A-type scandium sesquioxide
functional: PBE
remark: doubtful: it includes the strain energy of another functional's geometry
relative energy vs. the R-3c polymorph: 93.51 meV per atom

sodium metabismuthate in R3c, initial space group Cc
functional: LAK
remark: doubtful: it includes the strain energy of another functional's geometry
relative energy vs. the R-3c polymorph: -13.49 meV per atom